{"formula": "anti-PbCl2-type cesium sulfide", "xc": "r2SCAN+U+rVV10 with the gap of HSE06, with independent particles", "Im(ñ) of the film at 193 nm": 0.95, "real part of the film's complex refractive index at 193 nm": 1.62}
{"formula": "Al8Mn4Lu", "sg": "I4/mmm, tetragonal", "xc": "r2SCAN, with independent particles", "Im(ñ) of the film at 193 nm": 2.58, "real part of the film's complex refractive index at 193 nm": 1.33}
{"formula": "PtTe2", "sg": "P-3m1", "xc": "r2SCAN+D4, with independent particles", "Im(ñ) of the film at 193 nm": 1.89, "real part of the film's complex refractive index at 193 nm": 1.56}
{"formula": "Al5S8", "sg": "F-43m, cubic", "xc": "r2SCAN+rVV10, with independent particles", "Im(ñ) of the film at 193 nm": 1.55, "real part of the film's complex refractive index at 193 nm": 3.48}
{"formula": "PtInGe", "sg": "P4/nmm", "xc": "r2SCAN, with independent particles", "Im(ñ) of the film at 193 nm": 2.15, "real part of the film's complex refractive index at 193 nm": 1.62}
{"formula": "Ga4Mg3O9", "sg": "P-1, triclinic", "xc": "r2SCAN with the gap of HSE06, with independent particles", "Im(ñ) of the film at 193 nm": 0.29, "real part of the film's complex refractive index at 193 nm": 1.92}
{"formula": "CrLuO4", "sg": "I4_1/amd, tetragonal", "xc": "r2SCAN+U with the gap of HSE06, with independent particles", "Im(ñ) of the film at 193 nm": 0.72, "real part of the film's complex refractive index at 193 nm": 2.57}
{"formula": "Sc3Sn", "sg": "P63/mmc", "xc": "r2SCAN, with independent particles", "Im(ñ) of the film at 193 nm": 2.37, "real part of the film's complex refractive index at 193 nm": 1.24, "thickness for OD 3 at 193 nm [nm]": 47}